Calculated properties

ordered Sn0.5Si0.5O2 (I-4) by PBE → CBM effective mass 1.35 m_0
B2NP (Cm), -0.75% (001) biaxial strain by PBEsol → CBM effective mass 0.46 m_0
Zn2Hg2CdS5 (Imm2), +0.75% (010) biaxial strain by r²SCAN → CBM effective mass 0.12 m_0
Mg2GeO4 (Fd-3m) by rev-vdW-DF2 → CBM effective mass 0.33 m_0